DFT results

## Ti<sub>2</sub>Au<sub>2</sub>AlTl (P-4m2)
HSEsol+SOC results
bulk modulus: 137 GPa

## CuAlGaTe<sub>4</sub> (P222)
SevenNet-0 (machine-learned potential) results
bulk modulus: 31 GPa

## PtAg3 (P63/mmc), started as Cmcm
SOGGA results
bulk modulus: 136 GPa

## Ag<sub>3</sub>TlHfS<sub>4</sub> (P-43m)
BLYP results
bulk modulus: 26 GPa

## hcp copper
EAM (force field) results
bulk modulus: 133 GPa
observed: Cu (phase not stated): bulk modulus = 137.1 GPa (293 K, cubic, from single-crystal elastic constants)

## Hf<sub>4</sub>N<sub>2</sub>O<sub>5</sub> (I4cm)
MACE-MPA-0 (machine-learned potential) results
bulk modulus: 215 GPa

## gallium arsenate (GaAsO<sub>4</sub>) (P2<sub>1</sub>/c), on the lattice of ScAsO4
r²SCAN results
bulk modulus: 141 GPa

## Ca<sub>2</sub>CrVO<sub>6</sub> (C2/m)
MACE-MPA-0+D3(BJ) (machine-learned potential) results
bulk modulus: 162 GPa

## Ca<sub>3</sub>AsBrCl<sub>2</sub> (P4/mmm), on the lattice of Ca3PBrCl2
HSE results
bulk modulus: 44 GPa

## Pd<sub>3</sub>Al<sub>2</sub>Sn<sub>3</sub> (R-3m)
HSE results
bulk modulus: 98 GPa

## Na<sub>5</sub>InF<sub>8</sub> (C2/m)
PET-MAD-S 1.6 (machine-learned potential) results
bulk modulus: 41 GPa

## NbPt (P4/nmm), on the lattice of NbCu
r²SCAN results
bulk modulus: 351 GPa

## NbCoNi (Cmcm)
HSE results
bulk modulus: 238 GPa

## BaAuO<sub>2</sub> (Cmmm)
GGA-PBEsol results
bulk modulus: 85 GPa

## LuGe<sub>3</sub> (Cmcm), on the lattice of TiGe3
GGA-PBEsol results
bulk modulus: 154 GPa

## carbon dioxide (CO<sub>2</sub>) (P4<sub>2</sub>/mnm), at 4 GPa
optB88-vdW results
bulk modulus: 34 GPa
observed: CO2 (Pa-3) at ambient pressure: bulk modulus = 6.35 GPa (150 K, adiabatic)

## Ti3Si5Ge (C2)
PET-MAD-S 1.6 (machine-learned potential) results
bulk modulus: 129 GPa

## CdGa7 (Fm-3m)
GAM results
bulk modulus: 51 GPa

## Ca2PdAu3Cd2 (P3m1), on the lattice of Ca2PdAu3In2
MACE-MPA-0 (machine-learned potential) results
bulk modulus: 56 GPa

## Pt3Ni4 (C2/m)
PET-OMat-S (machine-learned potential) results
bulk modulus: 210 GPa

## NbMoCN (P3m1)
PET-OMat-S (machine-learned potential) results
bulk modulus: 315 GPa

## Nb<sub>3</sub>VO<sub>6</sub> (P6<sub>3</sub>22)
MACE-MPA-0 (machine-learned potential) results
bulk modulus: 148 GPa

## ZrTaSnSe<sub>6</sub> (Cm), on the lattice of ZrTaSnS6
r2SCAN+rVV10 results
bulk modulus: 71 GPa

## MoPt<sub>3</sub> (R-3m)
r²SCAN results
bulk modulus: 270 GPa